First-principles data

| Formula | Symmetry | Case | Functional | Result |
|---|---|---|---|---|
| Cd3SeTe2 | Imm2 | - | DFT (r2SCAN) | volume 33.0 Å³/atom |
| SrZrO2 | R3m | (11-20) surface, 5.5 Å thin film | hybrid DFT (HSE06) | electron affinity 2.42 eV |